Computed values

With GGA-PBE, we obtain for monoclinic AlGa2N4Sc (Pm) (uniaxial strain ε = +1% along [010]) a calculated smallest direct gap of 2.620 eV.